formula & space group & case & theory & remark & result \\
\hline
non-crystalline In-Zn oxide of metal composition In:Zn = 1:1 & - & Zn atom (bonded to 5 O; to 4 O without the defect; 3.75 Å from the defect) at interstitial H (charge -1; as H on metal; nearest metals In at 1.8 Å, Zn at 1.9 Å, In at 2.5 Å, In at 2.8 Å and Zn at 2.8 Å) & HSE06 on r2SCAN geometries & such values missed their lab check; a learned potential made the glass; usually not the lowest form at this charge & quadrupole coupling C_Q of ⁶⁷Zn -14.2 MHz \\
non-crystalline In-Zn oxide of metal composition In:Zn = 1:3 & - & O atom (bonded to 4 Zn; 2.69 Å from the defect) at an O vacancy holding one H (charge +1; as H on metal; the missing O was bonded to 1 In and 3 Zn; nearest metals Zn at 1.7 Å, In at 2.1 Å, Zn at 2.2 Å, Zn at 2.5 Å and Zn at 3.1 Å) & r2SCAN & such values missed their lab check; a learned potential made the glass & quadrupole coupling C_Q of ¹⁷O 1.46 MHz; field-gradient asymmetry η 0.32 \\
wurtzite ZnO with Li on 8.33% of the cation sites and Sc on 8.33% of the cation sites & - & stress-free, one quasi-random Zn40Li4Sc4O48 cell & PBEsol & not checked against measurements & static permittivity perpendicular to c (at fixed strain) 9.55; static permittivity along c (at fixed strain) 11.94 \\
gas-phase ion-pair formation e⁻ + SnF4(py) → SnF4⁻ + pyridine⁺ + e⁻ & - & py: pyridine & r2SCAN-D4//ωB97X-D3(BJ) & not checked against measurements & thermochemical threshold energy at 0 K 7.62 eV \\
Zn-Ti co-doped wurtzite GaN with 8.33% Zn and 8.33% Ti on the cation sites & - & (0001) growth plane, +2% biaxial strain, disorder represented by a single quasi-random Ga₄₀Zn₄Ti₄N₄₈ supercell & HSE06 on r2SCAN+rVV10 geometries & this method missed its lab check & calculated band gap (counting any defect levels) 2.85 eV \\
α-Al₂O₃ & - & V_O–Hᵢ, 0 charge state, S = 1/2, symmetry close to C1 & r2SCAN on HSE06 geometries & this charge is never the stable one & net spin on all the Al atoms 0.50 electrons; net spin on all the H atoms 0.23 electrons; net spin on all the O atoms 0.27 electrons \\
amorphous In-Ga-Zn oxide (In:Ga:Zn = 1:2:1) & - & Ga atom (bonded to 4 O at 1.84 to 1.86 Å), defect-free, quenched sample 3 & HSE06 on r2SCAN geometries & such values missed their lab check; a learned potential made the glass & quadrupole coupling C_Q of ⁷¹Ga 10.9 MHz \\
zinc-blende AlP & F-43m & Sn on P's site, charge -1 & PBEsol & - & distance from Sn to Al (the 4 nearest Al) 2.52 Å; stretching force constant between Sn and Al (the 4 nearest Al) 7.9 eV/Å² \\
Ru(0001) (clean surface) & - & C atom (in C14H17Ru; bonded to 3 H and C) of the adsorbed product of the step Ru(EtCp)2 → C14H17Ru* + H* (Ru(EtCp)2 dissociates at a C-H bond of an ethyl's CH3), coverage = 0.99/nm2 & RPBE ΔSCF on r2SCAN+rVV10 geometries & not checked against measurements; the product may have lower forms; the hole is probably overscreened in this small cell; a charge-transfer final state, so the main line may lie higher & core-level C 1s binding-energy shift (relative to C bonded to 3 H and C in gaseous Ru(EtCp)2, after adding the adsorbate-free surface's work function) 0.54 eV \\
uncovered monoclinic ZrO₂ (1̄11) & - & ligand transfer O* + SOCl2 → O-SOCl* + Cl*, which hands Cl to a top Zr atom (originally bonded to 6 O), cell area 1.33 nm² & ωB97M-V//r2SCAN+rVV10 & not checked against measurements & adsorption energy before reaction (negative if bound) -1.20 eV \\
CF₂/W(110), clean surface & - & coverage 0.88 per nm², reacted: split into CF (on W) and F (on W), 1 C-F bond opened & rev-vdW-DF2 & the same calculation in r2SCAN+rVV10 missed its lab check; other products may be lower & reactive adsorption energy from the gas (negative if exothermic) -4.91 eV \\
polar Pca2₁ HfO₂ with cation-site fractions of 6.25% Sc and 6.25% Ta & - & zero external stress, one Hf₂₈Sc₂Ta₂O₆₄ SQS supercell, one domain, index 1 for the long axis and 3 for the polar axis, pointing along P relative to fluorite & LDA & not checked against measurements & elastic constant C11 425 GPa; elastic constant C22 415 GPa; elastic constant C33 400 GPa; elastic constant C23 139 GPa; elastic constant C13 132 GPa; elastic constant C12 169 GPa \\
monoclinic HfO₂ & - & Co_Hf & HSE06 & less sure for a partly filled d or f shell; the host's gap may be too narrow; this method missed its lab check & transition level above valence band (+1/0) 0.45 eV; transition level below conduction band (+1/0) 5.24 eV; transition level above valence band (0/-1) 0.83 eV; transition level below conduction band (0/-1) 4.85 eV; transition level above valence band (-1/-2) 2.15 eV; transition level below conduction band (-1/-2) 3.53 eV \\
B4 ZnO & - & Mn_Zn, total magnetic moment 3 μB for q = +2 and 4 μB for q = +1 & DD-r2SCAN + one-dimensional multiphonon theory with HSE06 coupling & the carrier changes its orbital on the way; from an extrapolated curve; other routes probably dominate; such values missed their lab check badly, and real capture can be far faster & direct multiphonon capture cross-section at 300 K (electron capture at charge +2) 6.6e-23 cm² \\
clean RuAl(110) slab & - & surface Al atom (bonded to 6 Ru and 4 Al, and to C of the adsorbate; level with the adsorbate-free surface's top heavy atom) beside reacted ZnMe2 (split into CH3Zn (on Ru) and CH3 (on Al and Ru)), coverage = 1.00/nm2 & PBEsol ΔSCF on r2SCAN+rVV10 geometries & its lab check passed, but had no case like this; its calibration, in a metal, may not carry over; other products may be lower & core-level Al 2p3/2 binding energy (from the Fermi level, calibrated to one measured line) 72.34 eV \\
elementary step TiHCl₃(ads) + H(ads) → TiCl₃(ads) + H₂(ads) on the Al-terminated (110) surface of Al₃Ti & - & - & harmonic transition-state theory on RPBE//rev-vdW-DF2 & the saddle is only one stage's, and another may be higher; DFT didn't follow the whole path & log10 of the forward rate constant in s⁻¹ (200 °C, per site at unit coverages) 5.1; log10 of the forward rate constant in s⁻¹ (300 °C, per site at unit coverages) 6.6; log10 of the forward rate constant in s⁻¹ (400 °C, per site at unit coverages) 7.6; log10 of the backward rate constant in s⁻¹ (300 °C, per site at unit coverages) 5.5 \\